{"formula": "orthorhombic HfO₂ (hafnium oxide)", "sg": "Pca2₁", "case": "lanthanum–tantalum complex (La(Hf)–Ta(Hf))", "xc": "HSE06", "binding energy (positive if they attract) (Fermi level at mid-gap) [eV]": 0.32, "binding energy (positive if they attract) (between neutral defects) [eV]": 4.23}
{"formula": "hexagonal SrAu₅", "sg": "P6/mmm", "case": "(112̄1) surface plane, half a layer of Au termination above SrAu₄", "xc": "r2SCAN", "work function [eV]": 4.1}
{"formula": "Mg5In2", "sg": "Ibam", "case": "neutral Mg vacancy, site 4a at 0 0 0.25, Mg-rich", "xc": "r2SCAN", "unrelaxed formation energy [eV]": 0.78}
{"formula": "rhombohedral V₃Mo₃Sb₂", "sg": "R32", "case": "(112̄0) surface plane, 2 Sb termination above 2 V and, on the other side, 2 Mo termination above VMo", "xc": "r2SCAN", "mean surface energy [J/m²]": 2.21, "mean tensile surface stress averaged over directions [N/m]": 4.1}
{"formula": "SrRu2O6", "sg": "P-31m", "case": "(0001) surface, ending in half a plane of Sr over 3 O", "xc": "r2SCAN", "outer atoms move out from slab middle (Sr) [Å]": -0.49}
{"formula": "orthorhombic ScGeTe₄", "sg": "Cmc2₁", "xc": "r²SCAN+rVV10", "nearest neighbours (Ge–Te) [Å]": 2.67, "nearest neighbours (Te–Te) [Å]": 2.71, "nearest neighbours (Sc–Te) [Å]": 2.94}
{"formula": "beta-gallium oxide", "sg": "C2/m", "case": "zinc–zinc complex (Zn(Ga)–Zn(Ga))", "xc": "PBE0", "binding energy (positive if they attract) (Zn_Ga(0) + Zn_Ga(0) → Zn_Ga–Zn_Ga(0)) [eV]": 0.70, "binding energy (positive if they attract) (Zn_Ga(-1) + Zn_Ga(0) → Zn_Ga–Zn_Ga(-1)) [eV]": 0.35, "binding energy (positive if they attract) (Zn_Ga(-1) + Zn_Ga(-1) → Zn_Ga–Zn_Ga(-2)) [eV]": -0.38}
{"formula": "BaMgO2", "sg": "P4/nmm", "case": "interstitial H", "xc": "r²SCAN with HSE06 band edges", "transition level above valence band (+1/-1) [eV]": 3.10, "transition level below conduction band (+1/-1) [eV]": 1.08}
{"formula": "orthorhombic Ag₂CdSnSe₂S₂", "sg": "Fmm2", "case": "sulfur monovacancy, under the most favorable growth conditions for the defect", "xc": "r²SCAN+rVV10 with HSE06 band edges", "remark": "further charges may be stable", "formation energy with Fermi level in mid gap [eV]": 1.68}
{"formula": "wurtzite gallium nitride", "case": "manganese–hydrogen complex (Mn(Ga)–Hᵢ)", "xc": "HSE06", "transition level above valence band (+2/+1) [eV]": 0.22, "transition level below conduction band (+2/+1) [eV]": 2.97, "transition level above valence band (+1/0) [eV]": 1.08, "transition level below conduction band (+1/0) [eV]": 2.11}
{"formula": "orthorhombic MgHf₂O₅", "sg": "Cmcm", "case": "substitutional aluminum on the magnesium site", "xc": "r²SCAN with HSE06 band edges", "remark": "further charges may be stable", "emission width at 300 K (hole capture at charge 0) [eV]": 0.73}
{"formula": "AgIn(Te₀.₁S₀.₉)₂", "sg": "I4̄2d", "case": "random alloy", "xc": "r²SCAN+rVV10", "mixing energy [meV/atom]": 8.5, "interaction parameter [eV per shared site]": 0.188, "density [g/cm³]": 5.08, "volume above Vegard's law [%]": -0.4}
{"formula": "hexagonal WRu₃", "sg": "P6̄m2", "case": "(101̄0) surface plane, WRu termination above 2 Ru", "xc": "r2SCAN", "work function [eV]": 4.6}
{"formula": "monoclinic ZrO2", "sg": "P21/c", "case": "Hf on Zr's site next to Mg on Zr's site", "xc": "HSE06", "remark": "the host may rearrange around Hf_Zr–Mg_Zr(+1); the host may rearrange around Mg_Zr(+2)", "binding energy (positive if they attract) (Fermi level at the host's own trapped hole's level) [eV]": -0.05}
{"formula": "orthorhombic KNd₂CuS₄", "sg": "Cmcm", "case": "(001) surface plane, KCuS termination above S, from the bulk band edges", "xc": "HSE06", "remark": "4f levels left out", "electron affinity [eV]": 3.5}
{"formula": "hexagonal lanthanum oxide", "sg": "P3̄m1", "case": "(0001) surface plane, O termination above La, from the bulk band edges", "xc": "HSE06", "ionization potential [eV]": 6.3}
{"formula": "tetragonal BaLa₂ZnS₅", "sg": "I4/mcm", "case": "substitutional vanadium on the zinc site", "xc": "r²SCAN with HSE06 band edges", "remark": "further charges may be stable", "transition level above valence band (+3/+2) [eV]": 0.35, "transition level below conduction band (+3/+2) [eV]": 1.99, "transition level above valence band (+2/+1) [eV]": 0.81, "transition level below conduction band (+2/+1) [eV]": 1.53, "transition level above valence band (+1/0) [eV]": 1.47, "transition level below conduction band (+1/0) [eV]": 0.86}
{"formula": "orthorhombic Zn₂AlO₂N", "sg": "Cmc2₁", "case": "Al and Zn on each other's sites, charge: 0", "xc": "r2SCAN", "energy to exchange two nearby atoms [eV]": 0.76}
{"formula": "monoclinic AgAuS₄", "sg": "P2/c", "case": "(102) surface plane, 2 S termination above AgAu", "xc": "r2SCAN", "tensile surface stress averaged over directions [N/m]": 0.3}
{"formula": "monoclinic InAl₂As₃", "sg": "Cc", "case": "substitutional oxygen on the arsenic site, 4a site at (0.14, 0.09, 0.39)", "xc": "r²SCAN+rVV10 with HSE06 band edges", "emission width at 300 K (electron capture at charge +1) [eV]": 0.40}
{"formula": "monoclinic FeO (iron(II) oxide)", "sg": "C2/c", "case": "(111̄) surface plane, O termination above 2 Fe, from the bulk band edges", "xc": "HSE06", "electron affinity [eV]": 3.7}
{"formula": "tetragonal ThNI (thorium nitride iodide)", "sg": "P4/nmm", "case": "iodine self-interstitial", "xc": "HSE06", "transition level above valence band (+1/0) [eV]": 1.73, "transition level below conduction band (+1/0) [eV]": 1.99, "transition level above valence band (0/-1) [eV]": 2.10, "transition level below conduction band (0/-1) [eV]": 1.62}
{"formula": "tetragonal LaAgTiO₄", "sg": "P4/nmm", "case": "(100) surface plane, LaAgTiO₄ termination above LaAgTiO₄", "xc": "r2SCAN", "filled surface states above valence top [eV]": 0.14, "tensile surface stress averaged over directions [N/m]": -0.2}
{"formula": "Sc5Sb4Te", "sg": "I4/m", "case": "(110) surface, ending in ScTe over ScSb", "xc": "r²SCAN+rVV10", "work function [eV]": 3.4}